{"compound": "fcc Co (100)/trigonal SrMg2Bi2 (0001), lattice match 3", "method": "r2SCAN+rVV10", "remark": "this method failed a lab check: work of separation", "work of separation [J/m²]": 1.62}
{"compound": "delafossite PtCoO2 (01-12)/cubic GaN (110)", "method": "r2SCAN+rVV10", "shortest distance across [Å]": 1.91, "interface dipole [eV]": 0.323}
{"compound": "Pnma IrSi(010) on P-3m1 Ta2C(0001)", "method": "r2SCAN+rVV10", "work of separation [J/m²]": 5.32, "shortest distance across [Å]": 2.57, "contact potential [eV]": -0.0909}
{"compound": "MgSnP2", "space_group": "I-42d", "method": "DFT-r2SCAN", "formation energy [eV/atom]": -0.41}
{"compound": "P4/mmm TiAl(001) on I41/amd HfSiO4(100)", "method": "r2SCAN+rVV10", "remark": "this method failed a lab check: work of separation", "work of separation [J/m²]": 2.12}
{"compound": "H-phase Ti2AlN (0001)/cubic SnF3 (111)", "method": "r2SCAN+rVV10", "shortest distance across [Å]": 2.06, "interface dipole [eV]": -0.808}
{"compound": "body-centered cubic Mo (110)/B3 BeTe (110)", "method": "r2SCAN+rVV10", "remark": "this method failed a lab check: work of separation", "work of separation [J/m²]": 2.10}
{"compound": "InSe (0001) (P63/mmc)/tetragonal BaMoO4 (101)", "method": "r2SCAN+rVV10", "work of separation [J/m²]": 0.227, "shortest distance across [Å]": 3.09, "interface dipole [eV]": 0.293}
{"compound": "wolframite-type ZnWO4 (010)/orthorhombic ScAlN2 (110) [wurtzite (10-10)]", "method": "r2SCAN+rVV10", "work of separation [J/m²]": 2.11, "shortest distance across [Å]": 1.89, "interface dipole [eV]": 0.398}
{"compound": "P-6m2 MoP(10-10) on I4/mmm MoSi2(001), fit 4", "method": "r2SCAN+rVV10", "work of separation [J/m²]": 2.41, "shortest distance across [Å]": 2.26, "contact potential [eV]": 0.803}
{"compound": "P4/mbm V3B2(110) on R-3 Te4O9(0001)", "method": "r2SCAN+rVV10", "remark": "this method failed a lab check: work of separation", "work of separation [J/m²]": 3.77}
{"compound": "face-centered cubic Al (110)/FeB-type ZrGe (001)", "method": "r2SCAN+rVV10", "work of separation [J/m²]": 1.87, "shortest distance across [Å]": 2.40, "contact potential [eV]": 0.340}
{"compound": "tetragonal Pd4Se (100) on orthorhombic InGaN2 (100) [wurtzite (11-20)]", "method": "r2SCAN+rVV10 with HSE06 band edges", "remark": "this method failed a lab check: a barrier's change between two metals on one substrate", "electron barrier [eV]": 0.739, "hole barrier [eV]": 0.855}
{"compound": "BaZnAsF", "space_group": "No. 129", "method": "DFT-HSE06", "complexity factor of the holes in HSE06": 3.2, "hole mass in HSE06, in the lightest direction [mₑ]": 0.36, "least vertical distance from the holes' band to the next, near its edge, in HSE06 [eV]": 0.19, "assured complexity factor of the holes in HSE06": 3.2, "assured density-of-states mass of the holes in HSE06 [mₑ]": 1.19}
{"compound": "Pt/CdZnTe2 (110) contact", "method": "DFT-r2SCAN", "interface energy [J/m²]": 0.398}
{"compound": "B2 ThTe (100)/cubic Y3Al5O12 (100), lattice match 2", "method": "r2SCAN+rVV10", "shortest distance across [Å]": 2.26, "interface dipole [eV]": 1.27}
{"compound": "Nowotny–Juza LiZnP (110)/rhombohedral NaInSe2 (10-14) heterojunction", "method": "r2SCAN+rVV10 with HSE06 band edges", "valence offset (film less substrate) [eV]": 1.17, "conduction offset (film less substrate) [eV]": 1.24}
{"compound": "2D heterostructure WTeS/MoxW1−xSe2 (x = 0.75)", "method": "HSE06 with r2SCAN's spin-orbit shift", "calculated lower sheet's gap [eV]": 1.78, "calculated upper sheet's gap [eV]": 1.65}
{"compound": "monolayer HfSe2 on W(110)", "method": "r2SCAN+rVV10", "unrelaxed work of separation [J/m²]": 1.34, "spacing [Å]": 2.43, "work function of the contact [eV]": 4.98, "change of vacuum level on adding the sheet [eV]": -0.184}
{"compound": "F-43m AlAs(110) on Pca21 HfO2(110)", "method": "r2SCAN+rVV10", "work of separation [J/m²]": 1.34, "shortest distance across [Å]": 1.78, "interface dipole [eV]": 2.07}
{"compound": "hexagonal Zr (0001) on cubic Na2S (110), lattice match 4", "method": "r2SCAN+rVV10 with HSE06 band edges", "remark": "this method failed a lab check: a barrier's change between two metals on one substrate", "electron barrier [eV]": 0.103, "hole barrier [eV]": 3.48}
{"compound": "cubic Ni3Ge (110)/orthorhombic GeSe (100)", "method": "r2SCAN+rVV10", "shortest distance across [Å]": 2.24, "interface dipole [eV]": 0.491}
{"compound": "Ag (111)–ZnO (10−10) interface", "method": "r2SCAN+rVV10", "remark": "this method failed a lab check: a work of adhesion's change between two substrates", "work of separation [J/m²]": 1.26, "work of adhesion (at most twice the metal's surface energy) [J/m²]": 1.26, "contact angle [degrees]": 88.9}
{"compound": "I41/amd TiO2(112) on I41/a BaWO4(001), fit 2", "method": "r2SCAN+rVV10 with HSE06 band edges", "valence offset (film less substrate) [eV]": 0.903, "conduction offset (film less substrate) [eV]": -1.72}
{"compound": "rutile-type IrO2 (101)/rhombohedral GeTe (11-20)", "method": "r2SCAN+rVV10", "remark": "this method failed a lab check: work of separation", "work of separation [J/m²]": 1.77}
{"compound": "hexagonal WS2 (0001)/rhombohedral Bi2Te3 (0001) heterojunction", "method": "r2SCAN+rVV10 with HSE06 band edges", "valence offset (film less substrate) [eV]": -0.255, "conduction offset (film less substrate) [eV]": 0.987}
{"compound": "sulvanite-type Cu3VSe4 (110)/orthorhombic BaMgF4 (010) heterojunction", "method": "r2SCAN+rVV10 with HSE06 band edges", "valence offset (film less substrate) [eV]": 5.46, "conduction offset (film less substrate) [eV]": -2.31}
{"compound": "1L-MoSSe (S side down)/Ca2N", "method": "r2SCAN+rVV10 with HSE06 band edges", "remark": "this method failed a lab check: a barrier's change between two contacts, against spectra", "electron barrier [eV]": 0.428, "hole barrier [eV]": 1.52}
{"compound": "1L-SnS2/Ru (10-11)", "method": "r2SCAN+rVV10", "remark": "the sheet didn't stay whole", "unrelaxed work of separation [J/m²]": 7.33, "spacing [Å]": 1.47, "work function of the contact [eV]": 5.06, "change of vacuum level on adding the sheet [eV]": 0.817}
{"compound": "orthorhombic SrSn (001)/cubic CdS (110)", "method": "r2SCAN+rVV10", "shortest distance across [Å]": 2.76, "interface dipole [eV]": -1.88}
{"compound": "La2ZnNiO6", "space_group": "R-3", "system": "(11-20) surface, no spin", "method": "r2SCAN+U", "surface energy [J/m2]": 1.29}
{"compound": "P-4m2 AlInAs2(100) [zincblende (110)] on Pnma LaLuO3(001), fit 2", "method": "r2SCAN+rVV10 with HSE06 band edges", "valence offset (film less substrate) [eV]": 2.68, "conduction offset (film less substrate) [eV]": -2.48}